First-principles data

| Formula | Space group | System | Functional | Remark | Result |
|---|---|---|---|---|---|
| WN in the amorphous state | - | spin-unpolarized | DFT-r2SCAN | not checked against measurements; a learned potential made the glass | density (ρ) 14.01 g/cm³; density of states at the Fermi level 0.30 states/(eV atom) |
| amorphous TaC | - | melt-quenched | DFT-PBEsol | some light atoms bonded to each other; a learned potential made the glass | density (ρ) 13.2 g/cm³; volume change from the Fm-3m crystal with as many atoms (uncertain by 0.5 points or more) 10.6 % |
| solid Zr(C9H18N2O)2 (C9H18N2O has SMILES CC1(C)C[N-]CCOCC[N-]C1) | - | 4 formula units per primitive cell of the P21/c molecular crystal | rev-vdW-DF2 | - | mass density 1.473 g/cm³; unique-axis cell parameter 11.225 angstrom |
| wurtzite AlN with Zn on 4.17% of the cation sites and Sn on 4.17% of the cation sites | - | stress-free, one quasi-random Al44Zn2Sn2N48 cell | r²SCAN+rVV10 | - | density ρ 3.635 g/cm³; effective polar phonon frequency (⊥ c) 656 cm-1; effective polar phonon frequency along c 602 cm-1 |
| Y-substituted wurtzite Al<sub>0.75</sub>Sc<sub>0.25</sub>N (8.33% cation-site substitution) | - | (0001) film, in-plane biaxial strain -2%, a single quasi-random Al<sub>32</sub>Sc<sub>12</sub>Y<sub>4</sub>N<sub>48</sub> configuration | r²SCAN+rVV10 | - | density ρ 3.647 g/cm³; effective polar phonon frequency (⊥ c) 610 cm-1; effective polar phonon frequency along c 511 cm-1 |
| tetragonal (P42/nmc) ZrO<sub>2</sub> co-doped with 12.5 at.% Sc and 12.5 at.% Nb (cation basis) | - | fully relaxed, single Zr<sub>24</sub>Sc<sub>4</sub>Nb<sub>4</sub>O<sub>64</sub> SQS | r²SCAN+rVV10 | - | density ρ 5.870 g/cm³; effective polar phonon wavenumber 218 cm-1 |
| solid phase of Mo<sub>2</sub>Cl<sub>10</sub> | - | molecular crystal, sp. gr. P-1, Z(primitive) = 1 | rev-vdW-DF2 | the crystal has an imaginary mode; the crystal's electronic state is unsure | mass density 3.054 g/cm³ |
| tetragonal (P42/nmc) phase of ZrO<sub>2</sub> doped with Al on 6.25% of cation sites, with 1.56% of the O sites vacant for charge compensation | - | on a (001) polar-phase template at 0% epitaxial strain, in its own energetically favored orientation, one Zr<sub>30</sub>Al<sub>2</sub>O<sub>63</sub> quasirandom configuration | r²SCAN+rVV10 | - | density ρ 5.875 g/cm³; effective polar phonon wavenumber 221 cm-1 |
| monoclinic (P21/c) Hf0.5Zr0.5O2 with Sr on 6.25% of the cation sites and compensating vacancies on 3.12% of the O sites | - | clamped to the polar phase's (111) plane at 0% biaxial strain, in its own lowest orientation, one quasi-random Hf15Zr15Sr2O62 cell | r²SCAN+rVV10 | the monoclinic phase is strongly distorted | density ρ 7.567 g/cm³; effective polar phonon wavenumber 296 cm-1 |
| cubic Al<sub>3</sub>Sc (scandium trialuminide) | Pm-3m | randomly distributed H interstitials, 12.0 per 100 lattice sites, initial site selected by a machine-learning potential | DFT-PBEsol | the interstitials may not be on their most stable site | density ρ 3.02 g/cm³; ΔV/V<sub>0</sub> vs. the defect-free crystal with equal site count (uncertainty ≥ 0.5 percentage points) 2.6 % |
| ZrO<sub>2</sub>:Lu (Pca2₁, 6.25% cation-site substitution, 1.56% of O sites vacant for charge balance) | - | (001) film, in-plane biaxial strain 0%, a single quasi-random Zr<sub>30</sub>Lu<sub>2</sub>O<sub>63</sub> configuration | r²SCAN+rVV10 | - | density ρ 6.224 g/cm³; effective polar phonon wavenumber 301 cm-1 |
| solid Hf(C11H19O4)2(NEt2)2 (C11H19O4 has SMILES CC(C)(C)OC(=O)C=C([O-])OC(C)(C)C) | - | molecular crystal, space group P-1, 4 formula units per primitive cell, an ordered model of a disordered crystal | rev-vdW-DF2 | - | mass density 1.389 g/cm³ |
| tetragonal (P42/nmc) phase of ZrO<sub>2</sub> doped with Gd on 18.8% of cation sites, with 4.69% of the O sites vacant for charge compensation | - | fully relaxed, single Zr<sub>26</sub>Gd<sub>6</sub>O<sub>61</sub> SQS | r²SCAN+rVV10 | the tetragonal cell is distorted, and is tetragonal only on average; nearer to cubic than to tetragonal | density ρ 6.482 g/cm³; effective polar phonon wavenumber 235 cm-1 |
| Hf<sub>0.5</sub>Zr<sub>0.5</sub>O<sub>2</sub> with the monoclinic P21/c structure, Sc acceptors on 6.25% of the cation sublattice, O-site vacancies (1.56%) providing charge compensation | - | on a (111) polar-phase template at -2% epitaxial strain, in its own energetically favored orientation, one Hf<sub>15</sub>Zr<sub>15</sub>Sc<sub>2</sub>O<sub>63</sub> quasirandom configuration | r²SCAN+rVV10 | the monoclinic phase is strongly distorted | density ρ 7.781 g/cm³; effective polar phonon wavenumber 310 cm-1 |
| monoclinic HfO<sub>2</sub>, space group P21/c, with Si substituted on 6.25% of the cation sublattice | - | on a (001) polar-phase template at +1% epitaxial strain, in its own energetically favored orientation, one Hf<sub>30</sub>Si<sub>2</sub>O<sub>64</sub> quasirandom configuration | r²SCAN+rVV10 | - | density ρ 9.852 g/cm³; effective polar phonon wavenumber 345 cm-1 |
| tetragonal (P42/nmc) HfO2 with In on 6.25% of the cation sites and compensating vacancies on 1.56% of the O sites | - | clamped to the polar phase's (001) plane at 0% biaxial strain, in its own lowest orientation, one quasi-random Hf30In2O63 cell | r²SCAN+rVV10 | the tetragonal cell is distorted, and is tetragonal only on average | density ρ 10.246 g/cm³; effective polar phonon wavenumber 245 cm-1 |
| solid In(C5H15N2Si)3 (C5H15N2Si has SMILES CN(C)[N-][Si](C)(C)C) | - | 4 formula units per primitive cell of the P-1 molecular crystal | rev-vdW-DF2 | - | mass density 1.266 g/cm³ |
| solid Hf(C5Me5)(BH4)2Cl | - | hypothetical molecular crystal built by substitution into the Zr analogue's structure, P21/c, 4 f.u. per primitive cell | rev-vdW-DF2 | - | mass density 1.854 g/cm³; unique-axis cell parameter 14.373 angstrom |
| HfO<sub>2</sub> with the monoclinic P21/c structure, Al acceptors on 6.25% of the cation sublattice, O-site vacancies (1.56%) providing charge compensation | - | on a (111) polar-phase template at -1% epitaxial strain, in its own energetically favored orientation, one Hf<sub>30</sub>Al<sub>2</sub>O<sub>63</sub> quasirandom configuration | r²SCAN+rVV10 | the monoclinic phase is strongly distorted | density ρ 9.780 g/cm³; effective polar phonon wavenumber 288 cm-1 |
| cubic CoSi<sub>2</sub> (cobalt disilicide) | Fm-3m | vacancies created by randomly removing Si atoms, Si-site fraction 4%, overall site fraction 2.9/100 | DFT-PBEsol | - | density ρ 5.07 g/cm³; ΔV/V<sub>0</sub> vs. the defect-free crystal with equal site count (uncertainty ≥ 0.5 percentage points) -1.6 % |
| tetragonal (P42/nmc) ZrO2 with La on 3.12% of the cation sites and Ta on 3.12% of the cation sites | - | stress-free, one quasi-random Zr30LaTaO64 cell | r²SCAN+rVV10 | - | density ρ 6.238 g/cm³; effective polar phonon wavenumber 191 cm-1 |
| amorphous-phase Cu<sub>80</sub>N<sub>20</sub> | - | structure obtained by quenching the liquid | DFT-PBEsol | some light atoms bonded to each other; partly a metal with trapped N2 molecules; its elements have begun to separate, so it may depend on the cell's size; not fully relaxed; a learned potential made the glass | density (ρ) 7.47 g/cm³ |
| solid Al(C7H11N2)(Me)2 (C7H11N2 has SMILES CN(C)Cc1ccc[n-]1) | - | 4 formula units per primitive cell of the P21/c molecular crystal | rev-vdW-DF2 | - | mass density 1.127 g/cm³; unique-axis cell parameter 9.010 angstrom |
| HfO<sub>2</sub>:Gd (Pca2₁, 6.25% cation-site substitution, 1.56% of O sites vacant for charge balance) | - | (111) film, in-plane biaxial strain +1%, a single quasi-random Hf<sub>30</sub>Gd<sub>2</sub>O<sub>63</sub> configuration | r²SCAN+rVV10 | - | density ρ 10.205 g/cm³; effective polar phonon wavenumber 291 cm-1 |